Calculated properties

In migration by the vacancy mechanism in VN (P-6m2) (starting from In on N's site and a vacancy of N, whose lowest pair has In moved to V's site) was studied in RPBE on r2SCAN geometries (remark: not checked against measurements; a structure wasn't relaxed in its final electronic state; an upper bound; activation energies built on it missed their lab check), where its barrier to migration parallel to the (001) plane equals 3.40 eV, its upper bound on the migration barrier for three-dimensional diffusion equals 3.68 eV and its highest saddle-point energy for solute jumps, relative to the most stable solute–vacancy pair equals 1.89 eV.
Within DD-PBE0 on r2SCAN geometries, amorphous Hf$_{2}$Si$_{2}$O$_{5}$N$_{2}$ with one added Ni atom (+2 charge state, Fermi level at the middle of the gap, averaged over supercells using the most stable site in each) (remark: not checked against measurements; a learned potential made the glass) is found to have a solution energy referenced to the isolated Ni atom of -3.00 eV.
Within TASK, a Ga dangling bond (backed by three N) with added NH2 near the interface of SiO2 on the polar faces of Al0.25Ga0.75N (0.6 Å into the Al0.25Ga0.75N from interface 1, the metal face, (0001), of Al0.25Ga0.75N against SiO2) (remark: one site in one model; shallow levels aren't counted; a lower structure may be missing; the passivant also bonds to other atoms; its depth differs with its charge) is found to have a q(E$_{F}$ = E$_{VBM}$), Al$_{0.25}$Ga$_{0.75}$N of 2 e and a stable charge state at the CBM of Al$_{0.25}$Ga$_{0.75}$N of 0.00 e.
Within DFT-PBEsol, interstitial carbon complexed with a vanadium vacancy defect in Al$_{3}$V (I4/mmm) (D0₂₂ phase) (remark: not checked against measurements; probably only metastable against splitting into two defects) is found to have a relative formation energy of C (most stable site = 0) under extreme Al-rich conditions, at which a native defect forms at no energy cost of 0.57 eV, a relative formation energy of C (most stable site = 0) under extreme V-rich conditions, at which a native defect forms at no energy cost of 2.82 eV and a ΔE$_{f}$ relative to the most stable C site (midpoint chemical potentials) of 1.69 eV.
Within DFT (r2SCAN), a boron dopant on a carbon site complexed with a boron dopant on a silicon site in 4H-CSi (P6$_{3}$mc) (4H, q = 0, sites: C (4 Si at 1.89 Å) and Si (4 C at 1.89–1.90 Å)) is found to have a 3-atom average of the C net atomic charge (Bader) at 2.2 Å from the defect center of -2.59 e, a 3-atom average of the Si net atomic charge (Bader) at 2.5 Å from the defect center of 2.60 e, a Bader effective charge of an individual Si atom at a distance of 2.9 Å from the defect center of 2.70 e, a Bader effective charge of an individual Si atom at a distance of 3.1 Å from the defect center of 2.71 e, a 2-atom average of the Si net atomic charge (Bader) at 3.6 Å from the defect center of 2.72 e and a 2-atom average of the Si net atomic charge (Bader) at 3.8 Å from the defect center of 2.70 e.
An In atom (with a share of the trapped electrons; neighbours O at 2.14, 2.23, 2.23 and 2.32 Å; nearest metal In at 2.97 Å; 1.98 Å from the defect) at an O vacancy holding one H (charge -1; as H on metal; the missing O was bonded to 3 In and 1 Zn; nearest metals In at 1.6 Å, In at 2.0 Å, Zn at 2.1 Å, In at 2.7 Å and In at 3.4 Å) in amorphous In-Ga-Zn oxide (In:Ga:Zn = 5:1:3) was studied in DFT (r2SCAN) (remark: such values missed their lab check, which had only other elements; a learned potential made the glass; it may ionize in a larger cell; metals trap two of the electrons, and in HSE06 such forms are almost never as stable as charge +1), where its ¹¹⁵In quadrupole coupling C_Q (eQV_zz/h) equals 272 MHz and its η$_{Q}$ equals 0.33.
Within HSE06 on r2SCAN geometries, an O atom (bonded to 1 Ga and 3 Zn; 3.12 Å from the defect) at an O vacancy (charge 0; the missing O was bonded to 3 Ga; nearest metals Ga at 1.4 Å, Ga at 1.7 Å, Ga at 2.4 Å, Zn at 3.4 Å and Zn at 3.7 Å) in amorphous Ga-Zn oxide (Ga:Zn = 1:2) (remark: such values missed their lab check; a learned potential made the glass; includes a lasting rearrangement of the glass) is found to have a ¹⁷O NMR quadrupolar coupling parameter C_Q of -2.01 MHz.
an isolated slab with 6 metal-atom layers built from bulk ferroelectric Pca21 HfO$_{2}$ in the (111) orientation (1×2 slab, polar c axis, OH⁻ and H⁺ adsorbed on the positive and negative faces respectively (2 each), 2 La-for-Hf substitution and 1 O vacancy, counts per 90 Å² cell, dopants mid-slab) was studied in r2SCAN on r2SCAN+rVV10 geometries (remark: not checked against measurements; sensitive to the arrangement of H; its sign can depend on which middle layer the dopants took), where its vacuum-level offset of the doped film minus that of the undoped film (positively polarized surface relative to negatively polarized surface) equals -0.98 eV.